- (110) face of CsCl-type RhAl with an isolated Ti adatom in each surface cell, cell cross-section parallel to the surface: 100 Å²: r²SCAN average Al–Ti bond length between deposited atoms and the substrate 2.79 angstrom, average Rh–Ti bond length between deposited atoms and the substrate 2.31 angstrom
- CsCl-type NiAl(100) (Al-term.) + 1 Ti(ads) per cell, cell cross-section parallel to the surface: 131 Å²: r²SCAN average Al–Ti bond length between deposited atoms and the substrate 2.64 angstrom